Simulation summary

Compound  Symmetry  Functional  Remark  Formation enthalpy [eV per atom]  observed
Ba3PbTa2O9  P63/mmc  MACE-MPA-0 (machine-learned potential)  -  -2.85  -
Ba2BiNbO6  P4/mmm  AM05  doubtful: it includes the strain energy of another functional's geometry  -2.29  -
WMo2VSe8  Pm  optB88-vdW  doubtful: it includes the strain energy of another functional's geometry  -0.59  -
HfTiGe2O8  I-4m2  optB88-vdW  doubtful: it includes the strain energy of another functional's geometry  -2.65  -
AgNaS  Cmcm  PBEsol  -  -0.57  -
Ca2FeNbO6  P4/mmm  PBE  -  -2.48  -
Ta4Si3Ge  Pmmm  PBEsol  -  -0.25  -
SnSi2CGe2  I-4m2  r²SCAN+rVV10  doubtful: it includes the strain energy of another functional's geometry  0.43  -
HfSi3O8  P2/m  rSCAN  doubtful: it includes the strain energy of another functional's geometry  -3.03  -
GdLaCu2Ge4  Immm  PBE+U  -  -0.55  -
Zr2SbSi3  C2/m  PBE  -  -0.52  -
TiGe  P-3m1  r²SCAN  -  0.11  -
rutile NbO2  -  RPBE  -  -2.53  formation enthalpy -797 kJ/mol, or -2.75 eV/atom (rutile type)
Pb2TiSnO6  Pmm2  TPSS  doubtful: it includes the strain energy of another functional's geometry  -1.94  -
Mg4Se3Te  Cm  MACE-MPA-0+D3(BJ) (machine-learned potential)  -  -1.13  -
ZrTa5C6  C2/m  r²SCAN  -  -0.79  -